First-principles data

the aqueous cleavage of the Si-O bond of Si(OH)F2-OH by F⁻, 3 further explicit waters, etchant at 1 mol/L, associative path
functional: r2SCAN-D4/SMD//B3LYP-D4
remark: this method missed its lab check
Gibbs energy change ΔG for forming the prereaction complex from the separated reactants at 25 °C: -6.5 kJ mol⁻¹
G(INT2, adduct) − G(separated reactants) at 25 °C: 51.6 kJ mol⁻¹
G(product complex) − G(separated reactants) at 25 °C: 10.0 kJ mol⁻¹